Within HSE06 ΔSCF on r2SCAN geometries, a complex of an oxygen monovacancy and yttrium at the hafnium position in zircon-type HfSiO₄ (charge +1, atom: Hf with 7 O at 2.05 to 2.38 Å, 2.4 Å from the defect) (remark: such values missed their lab check, which had only other elements; the frozen core may make Hf's shifts 10 to 20% too large) is found to have a Hf 4f XPS chemical shift relative to the defect-free host of 0.55 eV.
A Hf atom (bonded to 6 O at 1.95 to 2.33 Å; 3.3 Å from the defect's centre; 3.3 Å into the amorphous HfO2 from the SiO2/HfO2 interface nearest the channel's lower face) at an O vacancy (charge 0; 4.8 Å into the amorphous HfO2 from the SiO2/HfO2 interface nearest the channel's upper face) in a stack of HfO₂/SiO₂ gate stack on Si(110) was studied in PBEsol ΔSCF on HSE06 geometries (remark: atoms' shifts narrowly missed their lab check; one small model of the interface; without the defect, a final state kept from drawing electrons into an empty level; a final state kept from drawing electrons into an empty level; the frozen core made Hf's shifts 21% too large in test molecules), where its ΔE_B(Hf 4f) relative to the same atom in the defect-free system equals -0.14 eV, its contribution of initial-state effects to the hafnium 4f XPS shift compared with the same atom without the defect equals 0.02 eV and its Hf 4f chemical shift due to final-state effects, relative to the same atom in the defect-free system equals -0.16 eV.
A Hf atom (bonded to 6 O at 2.00 to 2.37 Å; 2.3 Å from the defect's centre; 3.6 Å into the amorphous HfO2 from the interface) at an O vacancy with added 2 H (charge +4; 5.3 Å into the amorphous HfO2 from the interface) in a stack of amorphous HfO2 on amorphous InGaZnO4 was studied in PBEsol ΔSCF on HSE06 geometries (remark: atoms' shifts narrowly missed their lab check; one small model of the interface; includes a wider rearrangement of the stack; the passivant doesn't stay bonded at the defect; the frozen core made Hf's shifts 21% too large in test molecules), where its E_B − ⟨E_B⟩ for Hf 4f (average taken inside the amorphous HfO₂ without the defect) equals 0.58 eV, its ΔE_init(Hf 4f) relative to the mean binding energy inside defect-free a-HfO₂ equals 0.50 eV and its final-state relaxation component of the hafnium 4f photoemission shift from the average line inside the amorphous HfO₂ before the defect is introduced equals 0.08 eV.
A Hf atom (bonded to 5 O at 2.00 to 2.11 Å; 2.0 Å from the defect's centre; 6.2 Å into the amorphous HfO2 from the interface) at an O vacancy (charge 0; 6.4 Å into the amorphous HfO2 from the interface) in a stack of a-HfO₂/ML-WSe₂ was studied in HSE06 ΔSCF on HSE06+D3(BJ) geometries (remark: atoms' shifts narrowly missed their lab check; one small model of the interface; the frozen core made Hf's shifts 21% too large in test molecules), where its ΔE_B(Hf 4f) relative to the same atom in the defect-free system equals -0.43 eV.
A Hf atom (bonded to 5 O at 1.89 to 2.37 Å; 1.7 Å from the defect's centre; 0.5 Å into the amorphous HfO2 from the interface) at an O vacancy (charge 0; 0.5 Å into the amorphous HfO2 from the interface) in a stack of a-HfO₂/a-Al₂O₃ stack was studied in PBEsol ΔSCF on HSE06 geometries (remark: atoms' shifts narrowly missed their lab check; one small model of the interface; the frozen core made Hf's shifts 21% too large in test molecules), where its ΔE_B(Hf 4f) relative to the same atom in the defect-free system equals -0.85 eV, its contribution of initial-state effects to the hafnium 4f XPS shift compared with the same atom without the defect equals -0.61 eV and its Hf 4f chemical shift due to final-state effects, relative to the same atom in the defect-free system equals -0.24 eV.
Within HSE06 ΔSCF on r2SCAN geometries, a complex of an oxygen monovacancy and hafnium at the zirconium position in monoclinic ZrO₂ in P2₁/c, No. 14 (charge +2, on the O site with 3 Zr at 2.05 to 2.16 Å, atom: Hf with 6 O at 2.02 to 2.14 Å, part of the defect) (remark: such values missed their lab check, which had only other elements; the frozen core may make Hf's shifts 10 to 20% too large) is found to have a Hf 4f BE shift referenced to the hafnium-on-zirconium defect with charge 0 of 0.50 eV.
Hf on Si's site next to interstitial O in beta-Si3N4 in P63/m (charge 0, atom: Hf with 5 N at 1.99 to 2.77 Å and 1 O at 2.03 Å, part of the defect) was studied in PBEsol ΔSCF on r2SCAN geometries (remark: such values missed their lab check, which had only other elements; the frozen core may make Hf's shifts 10 to 20% too large), where its Hf 4f BE shift referenced to the hafnium-on-silicon defect with charge 0 equals -0.06 eV.
A complex of oxygen at the nitrogen position and hafnium at the aluminum position in AlN (charge -2, atom: Hf with 1 O at 2.09 Å and 3 N at 2.12 to 2.15 Å, part of the defect) was studied in HSE06 ΔSCF on r2SCAN geometries (remark: such values missed their lab check, which had only other elements; the frozen core may make Hf's shifts 10 to 20% too large), where its Hf 4f BE shift referenced to the hafnium-on-aluminum defect with charge +1 equals -3.04 eV.
A Hf atom (bonded to 6 O at 1.94 to 2.56 Å; 2.5 Å from the defect's centre; 1.3 Å into the orthorhombic Hf0.5Zr0.5O2 from the interface) at an O vacancy (charge 0; 3.0 Å into the orthorhombic Hf0.5Zr0.5O2 from the interface) in a stack of orthorhombic Hf0.5Zr0.5O2(100) on amorphous SiO2 was studied in HSE06 ΔSCF (remark: atoms' shifts narrowly missed their lab check; one small model of the interface; the alloy is an ordered stand-in; the frozen core made Hf's shifts 21% too large in test molecules), where its ΔE_B(Hf 4f) relative to the same atom in the defect-free system equals -0.66 eV.
Hf on Al's site next to a vacancy of O in α-Al2O3 in R-3c (charge -3, atom: Hf with 5 O at 2.10 to 2.35 Å and 3 Al at 2.51 to 2.56 Å, part of the defect) was studied in HSE06 ΔSCF on r2SCAN geometries (remark: such values missed their lab check, which had only other elements; the frozen core may make Hf's shifts 10 to 20% too large), where its Hf 4f BE shift referenced to the hafnium-on-aluminum defect with charge +1 equals -6.30 eV.
A complex of strontium at the lanthanum position and hafnium at the aluminum position in rhombohedral LaAlO₃ in R-3c, No. 167 (charge 0, atom: Hf with 6 O at 2.00 to 2.03 Å, part of the defect) was studied in PBEsol ΔSCF on r2SCAN geometries (remark: such values missed their lab check, which had only other elements; the frozen core may make Hf's shifts 10 to 20% too large), where its Hf 4f BE shift referenced to the hafnium-on-aluminum defect with charge +1 equals -0.13 eV.
Within r2SCAN ΔSCF on HSE06 geometries, a Hf atom (bonded to 8 O at 2.08 to 2.46 Å; 2.1 Å into the amorphous HfO2 from the SiO2/HfO2 interface nearest the channel's upper face) in a stack of HfO2/SiO2 on Si0.75Ge0.25(001) strained to Si (remark: atoms' shifts narrowly missed their lab check; one small model of the interface; the alloy is an ordered stand-in; a final state kept from drawing electrons into an empty level; the frozen core made Hf's shifts 21% too large in test molecules) is found to have a Hf 4f core-electron binding energy shift (ΔCEBE), with the a-HfO₂ interior average set to zero of 0.35 eV.
A Hf atom (bonded to 6 O at 2.01 to 2.60 Å; 2.4 Å from the defect's centre; 0.6 Å into the amorphous HfO2 from the interface) at an O vacancy (charge +2; at the interface) in a stack of a-HfO₂/a-In₂O₃ stack was studied in HSE06 ΔSCF (remark: atoms' shifts narrowly missed their lab check; one small model of the interface; includes a wider rearrangement of the stack; the frozen core made Hf's shifts 21% too large in test molecules), where its ΔE_B(Hf 4f) relative to the same atom in the defect-free system equals 0.49 eV.
Within HSE06 ΔSCF on r2SCAN geometries, a complex of lanthanum at the zirconium position and fluorine at the oxygen position in HfZrO₄ in Pc, No. 7 (polar orthorhombic phase, Hf and Zr in alternate (001) planes, charge 0, on the O site with 2 Zr at 2.04 to 2.16 Å and 1 Hf at 2.13 Å, atom: Hf with 6 O at 2.04 to 2.29 Å and 1 F at 2.11 Å, 2.1 Å from the defect) (remark: such values missed their lab check, which had only other elements; the frozen core may make Hf's shifts 10 to 20% too large) is found to have a Hf 4f XPS chemical shift relative to the defect-free host of 0.16 eV.
A Hf atom (bonded to 4 O at 2.08 to 2.29 Å and 2 W at 3.04 to 3.12 Å; 2.2 Å from the defect's centre; 2.4 Å into the orthorhombic Hf0.5Zr0.5O2 from the electrode's outer plane that the polarization points towards) at an O vacancy (2.0 Å into the orthorhombic Hf0.5Zr0.5O2 from the electrode's outer plane that the polarization points towards) in a stack of o-phase Hf₀.₅Zr₀.₅O₂ with W(001) top and bottom electrodes was studied in r2SCAN ΔSCF (remark: atoms' shifts narrowly missed their lab check; one small model of the interface; without the defect, a final state screened by an electron from the metal, up to 1 eV under the poorly screened one; a final state screened by an electron from the metal, up to 1 eV under the poorly screened one; the frozen core made Hf's shifts 21% too large in test molecules), where its ΔE_B(Hf 4f) relative to the same atom in the defect-free system equals -0.50 eV.
Within PBEsol ΔSCF on r2SCAN geometries, a complex of hafnium at the gallium position and carbon at the oxygen position in monoclinic Ga₂O₃ (charge -1, on the Ga site with 6 O at 1.94 to 2.08 Å and the O site with 4 Ga at 1.87 to 2.08 Å, atom: Hf with 5 O at 2.00 to 2.25 Å and 1 C at 2.10 Å, part of the defect) (remark: such values missed their lab check, which had only other elements; the frozen core may make Hf's shifts 10 to 20% too large) is found to have a Hf 4f BE shift referenced to the hafnium-on-gallium defect with charge +1 of -1.76 eV.